First-principles data

compound  space group  case  theory  energy of substitution [eV]
Cs2AgNbS4  P-1  Cd_Ag, 1-in-4 replacement  PET-OMat-S (machine-learned potential)  0.17
CuAu-ordered CuInS2  P-4m2  As_In, 1-in-8 replacement  DFT-PBEsol  1.99
Fe3Co  C2/m  Zn_Fe (site 2 of 3), 1-in-24 replacement  DFT (r2SCAN)  0.50
Y2IrSi2  C2/m  Ni_Si (next to 1 Ir, 1 Si and 7 Y), 1-in-12 replacement  DFT-PBEsol  1.42